Calculated properties

hydrogenated amorphous silicon, with 10% H (modelled as H12Si108), reaction Si-Si + HBr → Si-Br + H-Si of one molecule with one Si-Si bond, at one 2.33 Å bond picked for a low transition state, with the attacked Si bonded to 4 Si, and the leaving Si to 4 Si at angles of 89°, 111° and 134° to the bond; transition-state theory on r2SCAN+rVV10 (remark: not checked against measurements; a learned potential made the glass; other bonds change too; some cells of the glass have a lower form; the attacked bond doesn't fully break; no tunnelling or back reaction); base-10 logarithm of the per-bond reaction rate in s⁻¹ under equilibrium with the gas phase (p = 1 bar, T = 400 °C): 6.9; base-10 logarithm of the per-bond reaction rate in s⁻¹ under equilibrium with the gas phase (p = 1 bar, T = 900 °C): 6.7
amorphous Nb2O5, reaction Nb-O + CH3OH → Nb-OCH3 + H-O of one molecule with one Nb-O bond, at one 3.39 Å bond picked for a low transition state, with the attacked Nb bonded to 5 O, and the leaving O to 2 Nb at angles of 113° and 134° to the bond; transition-state theory on r2SCAN+rVV10 (remark: not checked against measurements; a learned potential made the glass; other bonds change too; the search is unsure in glasses with a metal; rough, as the saddle's unstable mode wasn't resolved; the attacked bond doesn't fully break; counted from a lower form of the glass; no tunnelling or back reaction); base-10 logarithm of the per-bond reaction rate in s⁻¹ under equilibrium with the gas phase (p = 1 bar, T = 400 °C): 6.8; base-10 logarithm of the per-bond reaction rate in s⁻¹ under equilibrium with the gas phase (p = 1 bar, T = 900 °C): 5.4
BPSG with an atomic ratio B:P:Si = 3:2:14 (modeled as Si$_{28}$B$_{6}$P$_{4}$O$_{75}$), reaction B-O + CH3OH → B-OCH3 + H-O of one molecule with one B-O bond, attack on B in one BO3 unit, breaking a representative 1.36 Å bond to the O that bridges 1 B and 1 Si at 139°; transition-state theory on r2SCAN+rVV10 (remark: not checked against measurements; the glass is a bond-switching model; other bonds change too; no tunnelling or back reaction); base-10 logarithm of the per-bond reaction rate in s⁻¹ under equilibrium with the gas phase (p = 1 bar, T = 400 °C): -5.5; base-10 logarithm of the per-bond reaction rate in s⁻¹ under equilibrium with the gas phase (p = 1 bar, T = 900 °C): -1.5